When Hf3Ru3GeSi2 [P-62m] is calculated with r2SCAN, the unscreened free-electron (Drude) plasma energy is 4.03 eV, the lowest unscreened intraband plasma energy over electric-field directions is 2.17 eV, the lowest plasmon energy is 20.87 eV, the total solar absorptance of an opaque surface is 45 %, the T_vis of a 10 nm film is 20 % and the energy width ΔE of the hyperbolic window is 0.36 eV.

When hexagonal V₆Ge₂P [P-62m] is calculated with r2SCAN, the unscreened free-electron (Drude) plasma energy is 1.82 eV, the lowest unscreened intraband plasma energy over electric-field directions is 1.51 eV, the lowest plasmon energy is 20.55 eV, the total solar absorptance of an opaque surface is 43 %, the T_vis of a 10 nm film is 17 % and the energy width ΔE of the hyperbolic window is 0.00 eV.

When orthorhombic La₂RhIrGe₂ [Pmc2₁] is calculated with r2SCAN, the unscreened free-electron (Drude) plasma energy is 3.00 eV, the lowest unscreened intraband plasma energy over electric-field directions is 2.75 eV, the lowest plasmon energy is 14.46 eV, the total solar absorptance of an opaque surface is 45 %, the T_vis of a 10 nm film is 29 % and the energy width ΔE of the hyperbolic window is 0.00 eV.

We ran r2SCAN on orthorhombic VCoRuRh [Pmmm] and found that its unscreened free-electron (Drude) plasma energy is 4.84 eV, its lowest unscreened intraband plasma energy over electric-field directions is 3.77 eV, its lowest plasmon energy is 9.64 eV, its localized surface plasmon resonance quality factor −ε1/ε2 at 633 nm is 0.21, its total solar absorptance of an opaque surface is 29 % and its T_vis of a 10 nm film is 7 %.